DFT results

Task: estimate the r2SCAN+rVV10 result for an antiparallel bilayer of SnSe2 sliding from AbC AcB to AbC BaC stacking (at +2% biaxial strain, sites lettered from the bottom, anions in capitals) (remark: not checked against measurements).
Answer: a (constrained to the lattice constant of an identically strained monolayer) 3.892 Å, change in the electrostatic potential discontinuity, top-side minus bottom-side vacuum -46.5 mV, out-of-plane 2D switchable polarisation (magnitude of ΔPz/2) 0.206 pC/m, layer-layer binding energy 16.16 meV Å⁻², activation energy for interlayer sliding 23.08 meV per unit cell and energy barrier per unit area for interlayer sliding 1.760 meV Å⁻²

Task: estimate the transition-state theory on HSE06-D3(BJ)//r2SCAN+rVV10 result for the reaction O-[C3H9Si]* + HfCl4 → O-HfCl3* + [C3H9Si]Cl at a full inhibitor layer of (dimethylamino)trimethylsilane (bound by SiMe3(NMe2) + H* → SiC3H9* + C2H7N; 2.7 per nm²), less one molecule per cell, on OH-terminated a-MoO3 (4.1 OH/nm²) as a model for molybdenum native oxide (lateral cell area 1.46 nm², under 10 Pa of gas) (remark: not checked against measurements; one patch of a glass that a learned potential made; with estimated vibrations).
Answer: base-10 logarithm of the unimolecular rate constant from the adsorbed state in s⁻¹ at 250 °C -3.6

Task: estimate the B3LYP-D4/C-PCM result for the second transition state in the aqueous cleavage of the Sb-O bond of Sb(OH)2-OSb(OH)2 (a cluster model of the native oxide of a III-V compound of Sb) by HF2⁻ (3 further explicit waters, etchant at 1 mol/L, associative path; at this point: 2 H transfers).
Answer: interatomic distance r(Sb-O) for the bond to the departing group 2.170 Å and magnitude of the unstable-mode frequency 671 cm^-1

Task: estimate the DFT-PBEsol result for anatase TiO2 with 2 In for Ti and 2 Sb for Ti in 8 formula units (lowest arrangement found, stress-free, space group P2221, the ideal anatase cell's axes a ≤ b) (remark: not checked against measurements).
Answer: a-axis length 3.872 Å, length of lattice vector b 3.872 Å, lattice constant c 10.125 Å, V/f.u. 37.95 Å3 and maximum lattice angle deviation from 90° 0.1 deg

Task: estimate the ωB97M-V with measured sublimation enthalpies and rev-vdW-DF2's formation energy of the solid result for the reaction TaBr5(gas) + 9/2 SiH3CH3(gas) ⟶ TaSi2(solid) + 5/2 SiBr2(gas) + 27/4 H2(gas) + 9/2 CH3(gas) (remark: this method missed its lab check).
Answer: ΔHr at 298 K 10.74 eV

Task: estimate the DFT (LDA) result for a bilayer of H-WSTe (S-W-Te from the bottom) on MoSe2 sliding from AbA BaB to AbA CbC stacking (sites lettered from the bottom, anions in capitals, strained to a common lattice) (remark: not checked against measurements; the LDA lacks long-range dispersion).
Answer: interlayer E_bind for AbA BaB stacking 13.17 meV Å⁻²

Task: estimate the CCSD(T)//PBE0-D3(BJ) result for the gas-phase reaction Al(iPr-amd)(C2H5)2 → Al(iPr-amd) + CH3CH2CH2CH3 (iPr-amd: N,N'-diisopropylacetamidinate) (remark: not checked against measurements).
Answer: ΔH_rxn at 298 K 152.9 kJ/mol

Q: What does HSE06 ΔSCF on r2SCAN+rVV10 geometries give for an O atom (bonded to C and Si, and to Al of the surface) of intact adsorbed SiMe3(OEt) on amorphous Al2O3 bearing 7.2 OH groups per square nanometer (surface concentration Γ = 0.90 nm⁻²) (remark: its lab check passed, but had no case like this; one small patch, and a learned potential made the glass; the surface is metastable, as it has a lower form)?
A: The O 1s binding energy (referenced to the vacuum level of the adsorbate-free surface, calibrated to one measured line) is 538.40 eV and the oxygen 1s core-electron binding energy shift (ΔCEBE) from the same level in the substrate is 2.41 eV.

Task: estimate the r2SCAN+rVV10 on r2SCAN geometries result for a single K atom inserted into an amorphous SiCN:H network with 21 at.% H (total charge +1, sample mean over the set of cells) (remark: not checked against measurements; the glass is a bond-switching model; the guest binds to a flaw of the glass in some cells; a lower path may be missing).
Answer: diffusion barrier for 10 Å of travel starting at the global-minimum site 2.74 eV

Q: What does DFT-r2SCAN give for H_i defect in amorphous In-Ga-Zn oxide, cation ratio In:Ga:Zn = 1:3:2 (Δμ = 0 relative to ½H2, EF = CBM, sample 7 with 168 atoms) (remark: a learned potential made the glass; not checked against measurements)?
A: The formation energy E^f[X^q] of the lowest-energy site, q = +1 is -0.74 eV, the formation energy at the most stable site in charge state -1 (hydride only at charge -1) is 0.54 eV and the energy of formation at the most favourable site as a hydroxyl group with two neighbouring trapped electrons (charge -1) is 0.07 eV.

Task: estimate the RPBE//rev-vdW-DF2 result for the reaction Ru(MeCp)2(g) + 12 (CH3)2NNH2(g) → Ru(s) + 12 CH3NCH2(g) + 12 HCN(g) + 19 H2(g) (remark: this method missed its lab check, putting depositions too far uphill).
Answer: reaction energy (electronic) 16.97 eV, free energy of reaction, ΔGr, at 200 °C and a partial pressure of 1 bar for each gas -9.65 eV, free energy of reaction, ΔGr, at 300 °C and a partial pressure of 1 bar for each gas -14.02 eV and free energy of reaction, ΔGr, at 400 °C and a partial pressure of 1 bar for each gas -18.46 eV

Q: What does r2SCAN+rVV10 give for W(110) with Ir in a quarter of its top layer (remark: the added element's arrangement is assumed)?
A: The work function φ is 4.91 eV.

Q: What does LAK + Landauer transport give for the Σ9 (111)/(-1-15)[1-10] asymmetric tilt grain boundary in rock-salt HfN (remark: the same calculation in r2SCAN missed its lab check on pure metals' clean boundaries; a lower structure may exist)?
A: The RA is 1.83 fΩ m², the average electron reflection coefficient, incident from the (111) grain is 68.7 %, the average electron reflection coefficient, incident from the (-1-15) grain is 66.3 % and the Landauer–Büttiker conductance per unit area is 0.3683 ×10¹⁵ S/m².

Q: What does ωB97M-V//ωB97X-D3(BJ) give for gaseous Si(NC4H8) (name: (pyrrolidino)silicon)?
A: The Si(3p) character of the hole left by vertical ionisation is 95 % and the RMS radius of the orbital vacated by vertical ionization is 1.8 Å.

Task: estimate the harmonic transition-state theory on optB88-vdW//rev-vdW-DF2 result for the reaction AlH2(Cp)* → AlH2* + (Cp)* on Al-terminated θ-CuAl2(001) (remark: the same calculation in rev-vdW-DF2 missed its lab check on barriers).
Answer: lg(k_fwd/s⁻¹) at 200 °C 10.2, lg(k_fwd/s⁻¹) at 300 °C 10.3, lg(k_fwd/s⁻¹) at 400 °C 10.4, log10(k_rev/s⁻¹) at 300 °C, per site at unit coverages 9.0 and log10 of the reactive sticking probability at 300 °C 0.0

Q: What does HSE06+rVV10 on r2SCAN+rVV10 geometries give for isolated Ir atom on defective free-standing ML 1H-WS2 (one V_S, upper S sublayer) (remark: not checked against measurements; from below, a trap on the path costs more to leave)?
A: The Eb(top→bottom) through the sheet, referenced to the landing site is 5.22 eV and the through-layer migration barrier for an atom landing on the lower face, relative to its landing site is 2.49 eV.

Q: What does PBE0-D3(BJ) give for the gas-phase reaction CoCp(C2H4)(CO) → CoCp(C2H4) + CO?
A: The R(Co-C_LG) in the reactant, LG = leaving group is 1.720 Å, the cumulative Wiberg-Mayer bond order of the leaving ligand to the remaining fragment is 0.97, the relaxed force constant of the cleaved bond, before cleavage is 337 N/m, the q_Bader(leaving ligand) in the reactant is -0.19 e and the electronic bond dissociation energy without fragment relaxation is 152 kJ/mol.

Task: estimate the HSE06 on r2SCAN geometries result for an O atom (bonded to 4 Zn; 3.66 Å from the defect) at an O vacancy holding one H (charge -1; as H on metal; the missing O was bonded to 1 In and 3 Zn; nearest metals Zn at 1.7 Å, In at 2.0 Å, Zn at 2.3 Å, Zn at 3.1 Å and Zn at 3.2 Å) in a-InGaZnO4 at a low density of 4.75 g/cm³ (remark: such values missed their lab check; a learned potential made the glass; it may ionize in a larger cell; metals trap two of the electrons, and in HSE06 such forms are almost never as stable as charge +1).
Answer: ¹⁷O C_Q -2.69 MHz

Task: estimate the r2SCAN-D4//ωB97X-D3(BJ) result for cleavage of the Si(NCO)–F bond in gas-phase SiF(NCO) (remark: not checked against measurements).
Answer: BDE(0 K) 6.22 eV

Task: estimate the DD-PBE0 result for one added water molecule (whole or as two hydroxyls) in amorphous Ga-Zn oxide (Ga:Zn = 1:1) (at a site beside a void where it rests at charge 0 as two hydroxyls, with O bonded to Zn at 2.10 Å, Zn at 2.16 Å, Ga at 2.16 Å, and O bonded to Ga at 1.88 Å, Zn at 2.17 Å, Zn at 2.44 Å, Fermi level at the conduction band minimum, against water vapour) (remark: a learned potential made the glass; not checked against measurements, and a related check on crystals missed; without dispersion; one site in one model).
Answer: charged-state formation energy (q = 0) -0.92 eV

Q: What does r2SCAN with HSE06 band edges give for C at the F position (C_F) in rutile magnesium fluoride (remark: an unsure finite-size correction; the host's gap may be too narrow)?
A: The (+3/+2) thermodynamic transition level above the valence band edge is 3.01 eV and the (+3/+2) thermodynamic transition level below the conduction band edge is 6.45 eV.

Task: estimate the CCSD(T)//ωB97X-D3(BJ) result for the gas-phase dissociative electron attachment e⁻ + ClOF → ClF + O⁻ (remark: not checked against measurements).
Answer: thermodynamic energy threshold E_thr at 0 K 0.22 eV

Task: estimate the rev-vdW-DF2 result for the reaction cyclo[C(CH2CH3)CH2CH2CH2CH2]* → cyclo[C(CH2CH3)CH2CH2CH2CH]* + H* on Si-terminated NiSi2(111).
Answer: C-H separation at the saddle point for the dissociating bond 1.91 Å, magnitude of the imaginary vibrational wavenumber at the saddle point, slab kept rigid 500 cm^-1, total net Bader charge of the adsorbed species in the TS geometry -0.68 e and change in forward activation energy on including zero-point energy -0.20 eV

Q: What does r2SCAN+rVV10 give for an S atom (in a molecule with no bond to the surface; bonded to H and C) of intact adsorbed PhSH on amorphous SiO2 with 4.1 Si-CH3 groups/nm² (surface concentration Γ = 0.69 nm⁻²) (remark: one small patch, and a learned potential made the glass)?
A: The S-H bond distance is 1.34 Å, the S-C bond distance is 1.76 Å and the height relative to the topmost heavy atom of the surface before adsorption is 0.4 Å.